First-principles data

- ZnHgSeTe (space group C2): GGA-PBEsol formation energy -0.33 eV/atom
- Hf$_{2}$TiS$_{6}$, neutral $\mathrm{V_{Ti}}$ defect in a sheet, relative to the pure elements, supercell of 36 atoms: r2SCAN+D3(BJ) (remark: doubtful: it includes the strain energy of another functional's geometry) formation energy 8.91 eV
- ordered Sr$_{0.8}$Ca$_{0.2}$Te(110) slab (space group #139), 13.1 Å thin film: HSE ionization energy 5.01 eV
- Sc$_{6}$Se$_{2}$TeS$_{3}$ (space group #5): GGA-PBEsol formation energy -1.73 eV/atom
- HfZr$_{2}$V$_{2}$N$_{5}$ (space group #166), neutral $\mathrm{Vac_{N}}$ defect (next to 6 Zr), 40 atoms per supercell: HSE net spin moment of the cell 15.18 μB, largest spin moment on one atom 1.921 μB
- ordered K$_{0.5}$Li$_{0.5}$NbO$_{3}$ (space group #146): optB88-vdW elastic Debye temperature 363.5 K
- AcLaTl2Te3Se (space group Pm): GGA-PBEsol mean electron effective mass 0.67 m_e
- alpha-trigermanium tetranitride, $\mathrm{Cu_{Ge}}$ defect (site 2 of 2), substituted fraction x = 1/12: GGA-PBEsol (remark: doubtful: the moment doesn't fit the electron count, so bands are partly filled on this k-mesh) net spin moment of the cell 2.5 μB, largest spin moment on one atom 0.682 μB
- Pt$_{2}$PdSi$_{4}$ (space group #166), $\mathrm{Au_{Pt}}$ defect, substituted fraction x = 1/8: N12 (remark: doubtful: it includes the strain energy of another functional's geometry) substitution energy 1.94 eV
- Sn$_{2}$Ge$_{3}$C(11$\bar{2}$0) slab (space group #156), 5.9 Å thin film: optB88-vdW density of states within about 0.2 eV of the Fermi level 0.457 states/eV per atom
- CdHgZn2Se4 (space group Pmm2), neutral Zn vacancy, 32-atom cell: HSE calculated widest gap near the Fermi level 1.369 eV, calculated gap between filled and empty levels 0.000 eV
- Pd2Si (space group P31m): DFT-LDA density of states within about 0.4 eV of the Fermi level 0.209 states/eV per atom
- SrAgBiSe$_{3}$(010) slab (space group #11), 6.3 Å thin film: HSE calculated smallest direct gap 1.639 eV
- LaZrPd2Sb2, (11-20) film, about 9 Å thick (on the ordered crystal's own axes), with Ce for the outermost La: GGA-PBEsol net magnetic moment 0.15 μB/atom
- tungsten diphosphide(010) slab (space group #12), 6.3 Å thin film: GGA-PBEsol surface energy 2.08 J/m2
- Cs$_{4}$SrSn$_{3}$Se$_{9}$ (space group #146), neutral $\mathrm{O_{i}}$ defect, 34 atoms per supercell: HSE calculated widest gap near the Fermi level 2.549 eV, calculated gap between filled and empty levels 2.549 eV